First-principles data

We ran r²SCAN on Ti2FeH2 in #139 and found that its lowest optical phonon at the zone centre (negative if imaginary) is 195.1 cm⁻¹.
When TiPdCuAu in #119 is calculated with GGA-PBEsol, the lowest optical phonon at the zone centre (negative if imaginary) is 130.6 cm⁻¹.
We ran SevenNet-0 (machine-learned potential) on ZnPt2In in Cmcm and found that its lowest optical phonon at the zone centre (negative if imaginary) is 43.75 cm⁻¹.
When Mn2CoSn in F-43m is calculated with HSE06, the lowest optical phonon at the zone centre (negative if imaginary) is 133.3 cm⁻¹.
When K2HfTeO6 in #225 (uniaxial [001] strain of +2.4%, laterally clamped) is calculated with r²SCAN, the lowest optical phonon at the zone centre (negative if imaginary) is 135.6 cm⁻¹, the mean electronic relative permittivity is 3.895, the long-wavelength refractive index (mean over directions) is 1.974 and the birefringence (extraordinary less ordinary index) is 0.008.
We ran GGA-PBEsol on Sc2HfS4 in #65 and found that its lowest optical phonon at the zone centre (negative if imaginary) is 102.8 cm⁻¹, its electron-phonon coupling constant λ is 0.545 and its electrons' mean free path at 300 K is 4.266 nm.
We ran GGA-PBEsol on rhombohedral BaTiO3 in #160 ([11-20] axis strained uniaxially by +1.5%) and found that its lowest optical phonon at the zone centre (negative if imaginary) is 73.45 cm⁻¹.
We ran r²SCAN on Ir5Cd in #123 (lattice parameters set to Pt5Cd values) and found that its lowest optical phonon at the zone centre (negative if imaginary) is 57.50 cm⁻¹.
We ran BEEF-vdW on cubic BaOsO3 (under 4 GPa pressure) and found that its lowest optical phonon at the zone centre (negative if imaginary) is 124.2 cm⁻¹.
We ran GGA-PBEsol on BaMgAsF in #129 and found that its lowest optical phonon at the zone centre (negative if imaginary) is 67.43 cm⁻¹, its mean lattice thermal conductivity at 300 K is 4.657 W/(m K), its lattice thermal conductivity across the c axis at 300 K is 5.702 W/(m K) and its mean lattice thermal conductivity at 300 K with a single isotope of each element is 4.782 W/(m K).
We ran r²SCAN on KVF2Cl2 in #123 and found that its lowest optical phonon at the zone centre (negative if imaginary) is 62.84 cm⁻¹.
We ran HSE06 on Cs2Hg3Zr2S8 in P-1 and found that its lowest optical phonon at the zone centre (negative if imaginary) is 15.06 cm⁻¹.